Computed values

1. CsLiTeBr4Cl2 [C2]: DFT-HSE06 (remark: doubtful: it includes the strain energy of another functional's geometry) energy of mixing from CsLiTeCl6 and CsLiTeBr6 in the P312 structure -0.301 meV/atom